hexagonal Zr3O (P6_322, hexagonal), F substitutional on O, on 1 of 6 sublattice sites / DFT-PBEsol / density of states N(E) averaged over approximately EF ± 0.4 eV: 0.684 states/eV per atom
tetragonal Lu2Cu2In (P4/mbm, tetragonal) / DFT (r2SCAN) / volume: 19.7 Å^3/atom